With r2SCAN, we obtain for Tm2O2Se [P-3m1] a Tm 5d orbital occupancy per atom of 1.3, an occupied Tm 5d band centre relative to the VBM of -3.71 eV, an O 2p orbital occupancy per atom of 4.9, an occupied O 2p band centre relative to the VBM of -3.75 eV, a Se 4p orbital occupancy per atom of 4.7 and an occupied Se 4p band centre relative to the VBM of -2.04 eV.

Calculations on Ca2YScTe4 [P2/m] with HSE06 yield a calculated E_gap of 0.00 eV.

Calculations on EuZnIO6 [P312] with r2SCAN yield a main component Vzz of the EFG tensor at Zn of 2.40 ×10²¹ V/m², an electric field gradient asymmetry η at the zinc nucleus of 0.07, a magnitude of the Zn quadrupole coupling constant of 7.08 MHz, a max. NQR freq. (Zn) of 2.12 MHz, a main component Vzz of the EFG tensor at I of -0.67 ×10²¹ V/m² and an electric field gradient asymmetry η at the iodine nucleus of 0.71.

Calculations on Cs2KGeBr5 [Cmc21] with r2SCAN+rVV10 yield an energy above hull (E_hull) of 41 meV/atom, a cohesive energy per atom of 3.09 eV atom⁻¹ and a mass density of 3.90 g/cm3.